DFT results

Compound; Symmetry; System; Functional; Remark; Result
SiC; F-43m; C vacancy at the C core of the 90° Shockley partial, Burgers vector 1/6⟨112⟩, line along ⟨110⟩, glide plane (111), core structure: glide set, with the double-period reconstruction, one defect per 12.3 Å of line; dielectric-dependent r²SCAN hybrid on r²SCAN geometries; the same calculation in r2SCAN missed its lab check in Si; defect–dislocation binding energy at midgap EF, q = 0 at the core and q = +2 in the bulk, positive for attraction 2.47 eV
Si; Fd-3m; Mo on Si's site at the Frank partial of interstitial type, Burgers vector 1/3⟨111⟩, line along ⟨110⟩, fault plane (111), core structure: 5/7 ring, with every atom fourfold, one defect per 15.4 Å of line; HSE06 on r²SCAN geometries; the same calculation in r2SCAN missed its lab check; defect–dislocation interaction energy at defect charge q = 0, with attraction counted as positive 1.59 eV